First-principles data

* YCrF$_7$ [No. 4]: PBE+U lattice constant a 5.877 Å, lattice constant b 5.581 Å, lattice constant c 8.287 Å, β of the conventional cell 105.9 °